Crystal; Space group; Case; Method; Result
Ni3AgIn5; I-4m2; on the lattice of Au3AgIn5; r2SCAN meta-GGA; "mean nearest-neighbour distance 2.769 Å; mean distance between the nickel site and the 8 closest atoms 2.827 Å"
hexagonal In₂PbC; P6₃/mmc, No. 194; keeping the In₂SnC lattice; r2SCAN meta-GGA; "mean nearest-neighbour distance 2.578 Å; mean distance between the lead site and the 12 closest atoms 3.368 Å"
rhombohedral Mg₂MoInO₆; R3, No. 146; under biaxial strain of +2% in the (0001) plane, other dimensions fixed; r2SCAN meta-GGA; "mean nearest-neighbour distance 2.014 Å; shortest Mg nearest-neighbour distance 2.042 Å; distance from Mg to its farthest first-shell neighbor 2.240 Å"
orthorhombic RePt₃O₆; Cmmm, No. 65; keeping the MnPt₃O₆ lattice; r2SCAN meta-GGA; mean nearest-neighbour distance 2.036 Å
orthorhombic tantalum disilicide (TaSi₂); Pnma, No. 62; keeping the MoSi₂ lattice; r2SCAN meta-GGA; "mean nearest-neighbour distance 2.453 Å; mean distance between the tantalum site and the 9 closest atoms 2.606 Å"
orthorhombic HfZr₂CoNi₂Al₃; Amm2, No. 38; under biaxial strain of +2% in the (001) plane, other dimensions fixed; r2SCAN meta-GGA; "mean nearest-neighbour distance 2.587 Å; shortest Al nearest-neighbour distance 2.462 Å; distance from Al to its farthest first-shell neighbor 3.049 Å"
tetragonal TiAu₂; I4/mmm, No. 139; under +1.2% shear between [100] and [001]; GGA-PBEsol; "mean nearest-neighbour distance 2.775 Å; shortest Au nearest-neighbour distance 2.775 Å; distance from Au to its farthest first-shell neighbor 2.833 Å"
monoclinic Pb₃Zn₃SeTe₅; Cm, No. 8; keeping the Pb₃Cd₃SeTe₅ lattice; GGA-PBEsol; "mean nearest-neighbour distance 2.699 Å; average Zn-site bond length (first coordination sphere) 2.831 Å"
2H-niobium diselenide; -; uniaxial ε_[112̄0] = +2%, ε⊥ = 0; r2SCAN+D3(BJ); "mean nearest-neighbour distance 2.599 Å; shortest Se nearest-neighbour distance 2.599 Å; distance from Se to its farthest first-shell neighbor 2.611 Å"
trigonal bismuth telluride (Bi₂Te₃); P3̄m1, No. 164; under biaxial strain of +2% in the (0001) plane, other dimensions fixed; HSE06+D3; "mean nearest-neighbour distance 3.102 Å; shortest Te nearest-neighbour distance 3.061 Å; distance from Te to its farthest first-shell neighbor 3.266 Å"
orthorhombic La₂Ni₂Au; Cmmm, No. 65; under biaxial strain of -2.4% in the (001) plane, other dimensions fixed; r2SCAN meta-GGA; "mean nearest-neighbour distance 2.656 Å; shortest Au nearest-neighbour distance 2.682 Å; distance from Au to its farthest first-shell neighbor 2.682 Å"
tetragonal GaAl₄N₂As₃; I4̄m2, No. 119; keeping the InAl₄N₂As₃ lattice; r2SCAN meta-GGA; "mean nearest-neighbour distance 2.200 Å; mean distance between the gallium site and the 4 closest atoms 2.403 Å"